Computed values

[r2SCAN + Landauer transport] Al substituting for Sc at the asymmetric 35.4° grain boundary (1 -4 1)/(-11 -4 5) (Σ27) in L12 Al3Sc, lowest arrangement found, 3.76 antisite atoms per nm² (remark: this method missed its lab check on pure metals' clean boundaries; includes any change in the boundary's own structure): solute-induced increase in specific grain boundary resistance = -0.023 fΩ m²